Calculated properties

| Crystal | Symmetry | Case | Theory | Remark | Result |
|---|---|---|---|---|---|
| 4H-silicon carbide | - | carbon-phosphorus pair (C_Si–P_Si) | HSE06 hybrid DFT | - | net spin moment (charge +1) 0 μB; net spin moment (charge -1) 0 μB |
| BaMgF4 (barium magnesium fluoride) | Cmc21, #36 | neutral magnesium vacancy defect, at the Mg-rich extreme | r2SCAN meta-GGA | - | change of net moment 0.0 μB |
| ZnHg2S3(110) slab | Cmc21, #36 | S-terminated, with HgZnS beneath, from the bulk band edges | HSE06 hybrid DFT | - | ionization energy 6.2 eV |
| Ta5Ge3(100) slab | I4/mcm, #140 | Ta-terminated, with Ge beneath | r2SCAN meta-GGA | - | surface energy 2.4 J/m2 |
| popovite (Cu5O10As2) | - | (110) face, CuO-terminated, with O beneath | r2SCAN meta-GGA | - | surface energy 0.5 J/m2 |
| Cr2P (dichromium phosphide) | P-62m, #189 | (10-10) face, Cr-terminated, with P beneath | r2SCAN meta-GGA | - | work function 4.5 eV |
| BaGeTeO6 | P312, #149 | oxygen vacancy defect | HSE06 hybrid DFT | further charges may be stable | transition level above valence band (+2/+1) 2.36 eV; transition level below conduction band (+2/+1) 2.67 eV; transition level above valence band (+1/0) 2.39 eV; transition level below conduction band (+1/0) 2.64 eV |
| CaIn2O4 | Fd-3m | self-trapped hole | r2SCAN meta-GGA | - | trapping energy 0.28 eV; level above valence band 1.11 eV; distortion energy 0.83 eV |